With r2SCAN+rVV10, we obtain for Zn at an interstitial site in orthorhombic Ca3Pd4Bi8 (Pbam) a change of the cell's net moment with one Zn atom added of 0.00 μB.
With r2SCAN, we obtain for Zn at an interstitial site in orthorhombic Ni7Pt3 (Pmm2) a change of the cell's net moment with one Zn atom added of 0.19 μB.
Calculations on Zn at an interstitial site in fluorite-type CoSi2 (Fm-3m) with r2SCAN yield a change of the cell's net moment with one Zn atom added of 0.00 μB.
Calculations on Zn at an interstitial site in orthorhombic Fe3B with r2SCAN yield a change of the cell's net moment with one Zn atom added of -0.22 μB.
Calculations on interstitial Zn in HfZr4N5 (I4/m) with r2SCAN yield a change of the cell's net moment with one Zn atom added of 0.00 μB.